{"compound": "the bcc Mo(110) / 15 atomic planes of O-terminated monoclinic MoO2(010) / bcc Mo(110) junction", "system": "listed from the bottom up, matched at 12:3:12 surface cells, strained by up to 2.8%, each crystal's close-packed rows turned from the last one's by 12° then 12°", "method": "PBEsol + Landauer transport", "remark": "the same calculation in r2SCAN missed its lab check on sharp joins of pure metals; an idealized interface; a layer is distorted or partly rebuilt; its magnetic state is unsure", "spin-up resistance-area product [fΩ m²]": 8.88, "RA_↓ [fΩ m²]": 8.88}
{"compound": "intact Si–O bond near the amorphous La2O3/amorphous SiO2 interface", "system": "2.7 Å into the amorphous SiO2 from interface 1, total charge 0, reaction: Si-O + H2 → Si-H + H-O", "method": "r2SCAN+rVV10", "remark": "one path at one site in one model; may include a change elsewhere in the stack; not checked against measurements", "EIS − E(site⁰) − E(H2, gas) [eV]": 0.35, "ΔETS vs. neutral site + H2(g) [eV]": 2.22, "energy change from the isolated neutral site and gaseous H2 to the final state [eV]": 0.48}
{"compound": "Al at the (11-21)[1-100] symmetric tilt grain boundary in hcp Ru", "system": "dopant on Ru site, 4.77 dopant atoms/nm²", "method": "DFT (r2SCAN)", "remark": "the solute changed the boundary's structure", "nearest-neighbour Al–Ru spacing (minimum) [Å]": 2.43, "Bader charge qB of the Al impurity [e]": 2.10, "expansion normal to the boundary relative to the clean boundary [Å]": -0.04}
{"compound": "amorphous InGaZnO4", "system": "reaction Ga-O + H2 → Ga-H + H-O of one molecule with one Ga-O bond, at one 1.86 Å bond picked as typical, with the attacked Ga bonded to 4 O, and the leaving O to 2 Ga, 1 Zn and 1 In at angles of 83°, 98° and 116° to the bond", "method": "transition-state theory on r2SCAN+rVV10", "remark": "not checked against measurements; a learned potential made the glass; other bonds change too; reducing the cations instead may be far more favourable; the attacked bond doesn't fully break; no tunnelling or back reaction", "log10(A/s⁻¹) at 25 °C (ZPE term included in A)": 14.0, "log10(A/s⁻¹) at 400 °C (ZPE term included in A)": 13.5, "log10(A/s⁻¹) at 900 °C (ZPE term included in A)": 13.3}
{"compound": "ZnO (space group P6_3mc) doped with 5.9×10²⁰ cm⁻³ of Sb replacing 1.39% of the Zn atoms", "system": "regular array of uncharged dopant atoms, r2SCAN-optimized cell of the undoped host, site point group 3m, spin-orbit effects omitted", "method": "TASK on r2SCAN geometries", "remark": "not checked against measurements; another form is close in energy, and other methods may prefer it", "mean energy of the Sb p level in the conduction band (above the valence band edge) [eV]": 4.19, "bottom of the Sb p level in the conduction band (above the valence band edge) [eV]": 4.00, "top of the Sb p level in the conduction band (above the valence band edge) [eV]": 4.49, "filling of the Sb p level in the conduction band [%]": 0.0, "share on Sb of the Sb p level in the conduction band [%]": 35}
{"compound": "isolated Ru adatom at the B-type step (triangular microfacet) on Cu(111)", "method": "transition-state theory on r2SCAN+rVV10", "remark": "this method missed its lab check on barriers; the adatom is metastable, as it's lower once it enters or rearranges the surface", "per-path rate constant for interlayer hopping down the step at 25 °C [s⁻¹]": 0.049, "per-path rate constant for interlayer hopping down the step at 100 °C [s⁻¹]": 26, "per-path rate constant for interlayer hopping down the step at 250 °C [s⁻¹]": 34000, "per-path rate constant for interlayer hopping down the step at 400 °C [s⁻¹]": 1.8e+06}
{"compound": "gas-phase dissociation TaEtCl⁺ (rearranged) → TaEt⁺ (rearranged) + Cl", "method": "ωB97M-V//ωB97X-D3(BJ)", "remark": "not checked against measurements", "dissociation energy (T = 0 K) [eV]": 4.87}
{"compound": "amorphous In-Zn oxide (In:Zn = 1:1)", "system": "In atom (neighbours O at 1.99, 2.02, 2.09 and 2.16 Å; nearest metal In at 3.04 Å; 2.07 Å from the defect) at an O vacancy (charge +2; the missing O was bonded to 4 In; nearest metals In at 2.1 Å, In at 2.3 Å, In at 2.3 Å, In at 2.6 Å and Zn at 3.0 Å)", "method": "LAK ΔSCF on r2SCAN geometries", "remark": "not checked against measurements; a learned potential made the glass; without the cell's charged background, about 0.2 eV higher per unit of positive charge", "XPS chemical shift ΔEb of the In 3d level relative to its mean in the defect-free film [eV]": 0.27}